DFT results

C in the asymmetric 52.2° Σ75 GB with boundary planes (3 -4 0) and (2 -11 10) in CsCl-structure NiAl, energetically lowest configuration sampled, 1.63 solute atoms per square nanometre by DFT-PBEsol (remark: not checked against measurements; the solute changed the boundary's structure) => segregation energy from its most stable site in bulk NiAl (negative if bound) (mean per solute atom) -1.90 eV